Simulation summary

Cs2 F6 Fr1 Sc1 (I4/m, No. 87) by r²SCAN+SOC (remark: doubtful: the cell and its end members may not have kept one structure) → energy of mixing from Fr3ScF6 and Cs3ScF6 in the I4/m structure 8.102 meV/atom